Calculated properties

MoCrPd6 (space group P4/mmm)
functional: r2SCAN + SOC
mL(Mo) with spins along the c direction: 0.003 Bohr magnetons
mL(Cr) with spins along the c direction: 0.003 Bohr magnetons
orbital contribution to the Mo magnetic moment with spins oriented along the a axis: -0.007 Bohr magnetons
orbital contribution to the Cr magnetic moment with spins oriented along the a axis: 0.006 Bohr magnetons

BaIr2Zn2 (space group I4/mmm)
functional: r2SCAN meta-GGA
principal EFG component Vzz at the Ir site: 8.58 ×10²¹ V/m²
η of the EFG at Ir: 0.00

Pd6PtAu (space group C2/m)
functional: r2SCAN meta-GGA
principal EFG component Vzz at the Pt site: -1.41 ×10²¹ V/m²
η of the EFG at Pt: 0.63
principal EFG component Vzz at the Au site: -1.26 ×10²¹ V/m²
η of the EFG at Au: 0.06
absolute value of eQV_zz/h at the gold nucleus: 16.6 MHz
Au NQR frequency ν_NQR (highest line): 8.31 MHz

Ba2CaUO6 (space group C2/m), vanadium at the uranium position, in the growth environment that most promotes this defect
functional: r2SCAN with HSE06 band edges
ΔEf(q = +2) with the Fermi energy at the VBM: -0.20 eV
ΔEf(q = +1) with the Fermi energy at the VBM: 0.68 eV
ΔEf(q = 0) with the Fermi energy at the VBM: 2.33 eV
ΔEf(q = -1) with the Fermi energy at the VBM: 3.55 eV

Mn2TeSe3 (space group P-3m1)
functional: r2SCAN + SOC
anisotropy field Ba: 18 T

La3AsS6 (space group Cmc21)
functional: r2SCAN+rVV10 and r2SCAN
polaron mass for electrons: 2.6 m0

BaLaZnAmO5 (space group Fmmm)
functional: r2SCAN meta-GGA
Js: 0.52 T

Ti2O(PO4)2 (space group P-1), aluminum at the titanium position, 2i site at (0.14, 0.38, 0.31), under the growth conditions most favorable for the defect
functional: r2SCAN with HSE06 band edges
remark: further charges may be stable
formation energy (EF = Eg/2): 0.73 eV

Zr2RhAu (space group P4/mmm)
functional: r2SCAN meta-GGA
principal EFG component Vzz at the Au site: -7.52 ×10²¹ V/m²
η of the EFG at Au: 0.00
absolute value of eQV_zz/h at the gold nucleus: 99.5 MHz
Au NQR frequency ν_NQR (highest line): 49.7 MHz

Mg3WN4 (space group Pmn21), niobium at the tungsten position, in the growth environment that most promotes this defect
functional: r2SCAN with HSE06 band edges
formation energy (EF = Eg/2): 0.67 eV

Rh2MnSi (space group P4/mmm)
functional: r2SCAN + SOC
MCA constant: 0.52 MJ/m³
MAE: 0.17 meV per magnetic atom

Co2Pd (space group I4/mmm)
functional: r2SCAN + SOC
mL(Pd) with spins along the c direction: 0.028 Bohr magnetons

La2Pt6Al (space group P-3m1)
functional: r2SCAN meta-GGA
principal EFG component Vzz at the La site: 2.35 ×10²¹ V/m²
absolute value of eQV_zz/h at the lanthanum nucleus: 11.7 MHz
La NQR frequency ν_NQR (highest line): 2.51 MHz
principal EFG component Vzz at the Pt site: -23.3 ×10²¹ V/m²
η of the EFG at Pt: 0.33

Ba3AuSi2 (space group P21/c), Au-197 Mossbauer data
functional: r2SCAN meta-GGA
Au quadrupole splitting: -5.37 mm/s
principal EFG component Vzz at the Au site: -49.0 ×10²¹ V/m²
η of the EFG at Au: 0.46

Zr2IrGa8 (space group P4/mmm)
functional: r2SCAN meta-GGA
principal EFG component Vzz at the Ir site: 8.44 ×10²¹ V/m²
η of the EFG at Ir: 0.00

YAuBi2 (space group P4/nmm)
functional: r2SCAN+rVV10
principal EFG component Vzz at the Au site: -4.19 ×10²¹ V/m²
η of the EFG at Au: 0.00
absolute value of eQV_zz/h at the gold nucleus: 55.4 MHz
Au NQR frequency ν_NQR (highest line): 27.7 MHz

Mn2IrPt9 (space group P4/mmm)
functional: r2SCAN meta-GGA
principal EFG component Vzz at the Ir site: -1.27 ×10²¹ V/m²
η of the EFG at Ir: 0.00

Rb5RuO4 (space group P4/nmm)
functional: r2SCAN+rVV10
average partial charge on rubidium by Bader partitioning: 0.76 e
average partial charge on ruthenium by Bader partitioning: 1.36 e
average partial charge on oxygen by Bader partitioning: -1.19 e

ZnSnP2(101)/CuAlSe2(101) junction, lattice match 2
functional: r2SCAN+rVV10
remark: this method missed its lab check
Ev(ZnSnP2) - Ev(CuAlSe2): 0.07 eV
Ec(ZnSnP2) - Ec(CuAlSe2): -0.16 eV

SrLaCuSe2S (space group Cmcm)
functional: GW (G0W0 from r2SCAN)
theoretical direct gap Eg^dir: 2.65 eV
theoretical E_gap with SO coupling: 2.26 eV
theoretical SOC-corrected minimum direct gap: 2.63 eV

AuI5 (space group C2/c)
functional: r2SCAN+rVV10
principal EFG component Vzz at the Au site: -9.80 ×10²¹ V/m²
η of the EFG at Au: 0.99
absolute value of eQV_zz/h at the gold nucleus: 130 MHz
Au NQR frequency ν_NQR (highest line): 74.6 MHz

clinopyroxene CaZnGe2O6 (space group C2/c), aluminum at the germanium position, in the growth environment that most promotes this defect
functional: r2SCAN with HSE06 band edges
remark: further charges may be stable
formation energy (EF = Eg/2): 1.33 eV

HgC4N2H4Br2 (space group Imma)
functional: r2SCAN+rVV10
principal EFG component Vzz at the Hg site: -6.06 ×10²¹ V/m²
η of the EFG at Hg: 0.82
absolute value of eQV_zz/h at the mercury nucleus: 56.7 MHz
Hg NQR frequency ν_NQR (highest line): 31.3 MHz
η of the EFG at N: 0.16

gamma-lithium metaborate, boron interstitial
functional: r2SCAN with HSE06 band edges
remark: further charges may be stable
number of unpaired electrons in the -2 charge state: 1